Simulation summary

| Compound | Symmetry | Case | Functional | Remark | Result |
|---|---|---|---|---|---|
| CH4 adsorbed on Si-terminated ZrSi2(021) (axes c < a < b) | - | - | RPBE//rev-vdW-DF2 | the same calculation in rev-vdW-DF2 missed its lab check | adsorption energy (negative if bound) 0.05 eV |
| N on O's site in amorphous In-Ga-Zn oxide (In:Ga:Zn = 1:1:4) | - | at an O site originally bonded to Ga at 1.84 Å, Zn at 1.99 Å, In at 2.18 Å, Zn at 2.25 Å | HISS | a learned potential made the glass; not checked against measurements, and a related check on crystals missed; one site in one model | transition level below conduction band (+1/-1) 1.63 eV; transition level above valence band (+1/-1) 1.58 eV |
| P substituting for one Rh atom at a depth of 5.2 Å in Rh(110) | - | - | RPBE on rescaled rev-vdW-DF2 geometries | the same calculation in rev-vdW-DF2 missed its lab check on pure metals | substitution energy (P taken from gaseous PH3 minus 3/2 H2, Rh returned to solid Rh) -0.12 eV |
| Ru | P6_3/mmc | lithium at a substitutional site (LiRu) | optB86b-vdW on r2SCAN geometries | not checked against measurements | solution energy (against bulk Li) 1.08 eV |
| the gas-phase dissociative electron attachment e⁻ + CF3CH=CHCF3 → CF3CHCH⁻ + CF3 | - | parent molecule: (E)-1,1,1,4,4,4-hexafluoro-2-butene | B2GP-PLYP-D3(BJ)//ωB97X-D3(BJ) | not checked against measurements | thermochemical threshold energy at 0 K 3.02 eV |
| an isolated pair of neutral He and Se atoms | - | lowest electronic state found, positive if the Se end is positive | scalar-relativistic r2SCAN | - | dipole moment (1.3 Å apart) -1.16 D; dipole moment (1.4 Å apart) -1.08 D; dipole moment (1.5 Å apart) -0.99 D; dipole moment (1.6 Å apart) -0.89 D; dipole moment (1.8 Å apart) -0.96 D; dipole moment (2 Å apart) -0.66 D |
| non-crystalline Si3N4 with 4.3 surface NH2 and 4.3 surface NH per square nanometer | - | reaction N-H* + Hf(OiPr)4 → N-Hf(OiPr)3* + iPrOH (Hf(OiPr)4 = tetraisopropoxohafnium) at a full inhibitor layer of acetic acid (bound by AcOH + NH2* → C2H3O2* + NH3; 4.3 per nm²), less one molecule per cell,, supercell area of 1.16 nm² | rev-vdW-DF2//r2SCAN+rVV10 | not checked against measurements; crowded by its periodic images; its edge-sharing tetrahedra may be unusually reactive; one patch of a glass that a learned potential made; the slab has a lower form | activation barrier (from the adsorbed state) 1.18 eV |
| α-quartz SiO2 | P3_221 | phosphorus-oxygen pair (P_Si–O_i), global-minimum configuration found for each charge state | HSE06 | the supercell may bias an open shell's anisotropy; not checked against measurements | transition level above the valence band top at a hydrostatic volume change of -1.5% (0/-1) 3.156 eV; transition level above the valence band top at a hydrostatic volume change of +1.5% (0/-1) 3.084 eV; transition level above the valence band top at -2% biaxial strain in the (001) plane (0/-1) 3.360 eV; transition level above the valence band top at +2% biaxial strain in the (001) plane (0/-1) 2.869 eV; transition level above the valence band top at -1% strain under uniaxial stress along [100] in the most favourable orientation (0/-1) 3.178 eV; transition level above the valence band top at +1% strain under uniaxial stress along [100] in the most favourable orientation (0/-1) 3.051 eV |